When NiAlAtO6 (space group P42nm) is calculated with HSE, the largest absolute integrated magnetization in any Ni atomic sphere is 1.70 μ_B.